Formula, Space group, System, Functional, ΔEf [eV]
Zr4Co7Ge6, Im-3m, "neutral antisite germanium on the cobalt sublattice (Ge_Co) (6-fold site), 34-atom host supercell, chemical potentials taken from the elemental phases", GGA-PBEsol, 3.36
Ir2ZnAl, P4/mmm, "neutral Ir vacancy, 32-atom cell, from the pure elements", PET-MAD-S 1.6 (machine-learned potential), 1.44